DFT results

Task: estimate the r2SCAN meta-GGA result for hexagonal Mg₂IrIn (P6₃/mmc).
Answer: ⟨q_Bader⟩(Mg) 1.53 e, ⟨q_Bader⟩(Ir) -3.07 e and ⟨q_Bader⟩(In) 0.01 e

Task: estimate the r2SCAN meta-GGA result for hexagonal Hf₃Co₂Zn₃ (P6̄2m).
Answer: ⟨q_Bader⟩(Hf) 1.42 e, ⟨q_Bader⟩(Co) -1.38 e and ⟨q_Bader⟩(Zn) -0.50 e

Task: estimate the r2SCAN meta-GGA result for Fe2Pt4Cu3 (C2/m).
Answer: ⟨q_Bader⟩(Fe) 0.89 e, ⟨q_Bader⟩(Pt) -0.63 e and ⟨q_Bader⟩(Cu) 0.25 e

Q: What does r2SCAN+rVV10 give for Rb3Pb2NpTe6 (C2/m)?
A: The ⟨q_Bader⟩(Rb) is 0.77 e, the ⟨q_Bader⟩(Pb) is 0.79 e, the ⟨q_Bader⟩(Np) is 1.72 e and the ⟨q_Bader⟩(Te) is -0.94 e.

Task: estimate the r2SCAN meta-GGA result for orthorhombic Pd₄Sb (Cmmm).
Answer: ⟨q_Bader⟩(Pd) -0.18 e and ⟨q_Bader⟩(Sb) 0.73 e

Task: estimate the r2SCAN+U result for rhombohedral Ba₄NiO₆ (R3̄c).
Answer: ⟨q_Bader⟩(Ba) 1.52 e, ⟨q_Bader⟩(Ni) 1.43 e and ⟨q_Bader⟩(O) -1.25 e

Task: estimate the r2SCAN+rVV10 result for ZnBeTe2 (Pmc21).
Answer: ⟨q_Bader⟩(Zn) 0.58 e, ⟨q_Bader⟩(Be) 1.55 e and ⟨q_Bader⟩(Te) -1.07 e

Task: estimate the r2SCAN meta-GGA result for SrPuN2 (R-3m).
Answer: ⟨q_Bader⟩(Sr) 1.42 e, ⟨q_Bader⟩(Pu) 1.97 e and ⟨q_Bader⟩(N) -1.69 e

Task: estimate the r2SCAN meta-GGA result for monoclinic Nd(HF)(BF₄)₂F (P2₁/m).
Answer: ⟨q_Bader⟩(Nd) 2.51 e, ⟨q_Bader⟩(B) 2.53 e, ⟨q_Bader⟩(H) 0.77 e and ⟨q_Bader⟩(F) -0.83 e

Q: What does r2SCAN meta-GGA give for tetragonal Hf₄AlP (I422)?
A: The ⟨q_Bader⟩(Hf) is 0.73 e, the ⟨q_Bader⟩(Al) is -0.75 e and the ⟨q_Bader⟩(P) is -2.17 e.

Q: What does r2SCAN meta-GGA give for monoclinic Rb₃ZnB₅O₁₀ (P2₁/c)?
A: The ⟨q_Bader⟩(Rb) is 0.89 e, the ⟨q_Bader⟩(Zn) is 1.34 e, the ⟨q_Bader⟩(B) is 2.41 e and the ⟨q_Bader⟩(O) is -1.61 e.

Task: estimate the r2SCAN meta-GGA result for tetragonal CeTl₂Sn (P4/mmm).
Answer: ⟨q_Bader⟩(Ce) 1.34 e, ⟨q_Bader⟩(Tl) -0.38 e and ⟨q_Bader⟩(Sn) -0.57 e

Task: estimate the r2SCAN meta-GGA result for TlBaScF6 (P312).
Answer: ⟨q_Bader⟩(Tl) 0.86 e, ⟨q_Bader⟩(Ba) 1.76 e, ⟨q_Bader⟩(Sc) 2.24 e and ⟨q_Bader⟩(F) -0.81 e

Q: What does r2SCAN meta-GGA give for hexagonal ErCo(CN)₆ (P6₃/mmc)?
A: The ⟨q_Bader⟩(Er) is 2.31 e, the ⟨q_Bader⟩(Co) is 1.02 e, the ⟨q_Bader⟩(C) is 0.95 e and the ⟨q_Bader⟩(N) is -1.50 e.

Task: estimate the r2SCAN meta-GGA result for orthorhombic Cs₂BO₂(OH) (Pnma).
Answer: ⟨q_Bader⟩(Cs) 0.86 e, ⟨q_Bader⟩(H) 0.61 e, ⟨q_Bader⟩(B) 2.38 e and ⟨q_Bader⟩(O) -1.57 e

Task: estimate the r2SCAN meta-GGA result for V4SnC2Sb (P-6m2).
Answer: ⟨q_Bader⟩(V) 1.24 e, ⟨q_Bader⟩(Sn) -0.60 e, ⟨q_Bader⟩(C) -1.85 e and ⟨q_Bader⟩(Sb) -0.66 e

Task: estimate the r2SCAN meta-GGA result for hexagonal SrNb₃S₆ (P6₃/mcm).
Answer: ⟨q_Bader⟩(Sr) 1.58 e, ⟨q_Bader⟩(Nb) 1.62 e and ⟨q_Bader⟩(S) -1.07 e

Task: estimate the r2SCAN meta-GGA result for tetragonal SrNb₄O₆ (P4/mmm).
Answer: ⟨q_Bader⟩(Sr) 1.67 e, ⟨q_Bader⟩(Nb) 1.57 e and ⟨q_Bader⟩(O) -1.33 e

Task: estimate the r2SCAN meta-GGA result for monoclinic Am₅Ru₂O₁₂ (C2/m).
Answer: ⟨q_Bader⟩(Am) 2.17 e, ⟨q_Bader⟩(Ru) 1.76 e and ⟨q_Bader⟩(O) -1.20 e

Q: What does r2SCAN meta-GGA give for tetragonal Ga₂GeS (I4̄2d)?
A: The ⟨q_Bader⟩(Ga) is 0.69 e, the ⟨q_Bader⟩(Ge) is -0.42 e and the ⟨q_Bader⟩(S) is -0.97 e.

Task: estimate the r2SCAN meta-GGA result for hexagonal Sc3In (P63/mmc).
Answer: ⟨q_Bader⟩(In) -2.51 e

Q: What does r2SCAN meta-GGA give for tetragonal Y₃Rh₂Pt (P4/mmm)?
A: The ⟨q_Bader⟩(Y) is 1.66 e, the ⟨q_Bader⟩(Rh) is -1.63 e and the ⟨q_Bader⟩(Pt) is -1.72 e.

Task: estimate the r2SCAN meta-GGA result for monoclinic Ti₄VFe (C2/m).
Answer: ⟨q_Bader⟩(Ti) 0.66 e, ⟨q_Bader⟩(V) -0.65 e and ⟨q_Bader⟩(Fe) -1.98 e

Q: What does r2SCAN meta-GGA give for RhAsSe (P213)?
A: The ⟨q_Bader⟩(Rh) is 0.08 e, the ⟨q_Bader⟩(As) is 0.21 e and the ⟨q_Bader⟩(Se) is -0.30 e.